DFT results

Q: What does LAK on r²SCAN geometries give for cubic BN (F-43m) doped with Se on 3.12% of the N sites (2.7×10²¹ cm⁻³) (regularly spaced neutral dopants, constrained to the pristine r2SCAN cell, no SO coupling) (remark: not checked against measurements)?
A: The rigid-band Fermi level above the CBM of the pristine host at the same electron density is 0.721 eV and the density of states at the Fermi energy for a rigid-band model of the pristine host with equal electron density is 6e+21 per eV per cm³.